[vdW-DF] Cd₂SeTe (No. 156), neutral Cd on the Te site, relative to the pure elements, supercell of 36 atoms (remark: doubtful: it includes the strain energy of another functional's geometry): defect formation energy = 2.46 eV